Calculated properties

## K3RbCd4Cl12 [Im-3m]
PBE+D3 results
remark: doubtful: it includes the strain energy of another functional's geometry
ΔE<sub>mix</sub> vs. Pm-3m RbCdCl<sub>3</sub> and Pm-3m KCdCl<sub>3</sub>: -0.049 meV/atom